Calculated properties

We ran HSE on Ru on Ga's site in wurtzite GaN (space group P63mc) (charge -1, spin 2, about Cs symmetry, nucleus: Ga with 4 N at 1.91 to 1.96 Å, 3.22 Å from the atom with the most spin, mean of 4 alike) (remark: the ground state is unsure; the isotropic part lacks core polarization) and found that its ⁶⁹Ga A-tensor eigenvalue of least magnitude is 11.0 MHz, its ⁶⁹Ga principal hyperfine coupling constant (second largest in magnitude) is 12.6 MHz and its ⁶⁹Ga A-tensor eigenvalue of largest magnitude is 14.4 MHz.